We ran r2SCAN+rVV10 on Mg (P2/m, no. 10) and found that its formation energy is 0.1 eV per atom. When Re2Mo4SrSe8 (P-1, no. 2) is calculated with r2SCAN, the formation energy is -0.8 eV per atom. We ran r2SCAN on Zr15Hf4LuLiO39 (P1, no. 1) and found that its formation energy is -3.7 eV per atom. When TiCu4Se4 (I-42m, no. 121) is calculated with HSE06, the formation energy is -0.7 eV per atom. We ran r2SCAN on BiPd5RhMg5 (Pmmm, no. 47) and found that its formation energy is -0.6 eV per atom. When Cu2Ni10Y5 (Imm2, no. 44) is calculated with r2SCAN, the formation energy is -0.3 eV per atom. We ran r2SCAN on Zn5SCl4 (I4_1/a, no. 88) and found that its formation energy is -0.8 eV per atom. We ran r2SCAN+rVV10 on Bi2SrSe4 (R-3m, no. 166) and found that its formation energy is -1.0 eV per atom. We ran r2SCAN on Pd6Na2SiH (Fm-3m, no. 225) and found that its formation energy is -0.3 eV per atom. When UNi3 (P-4m2) is calculated with r2SCAN, the formation energy is -0.2 eV per atom. When Fe5As4 (I4/m, no. 87) is calculated with OFR2, the formation energy is -0.1 eV per atom. We ran r2SCAN+rVV10 on LaBi6SbS12 (P21/m) and found that its formation energy is -0.7 eV per atom.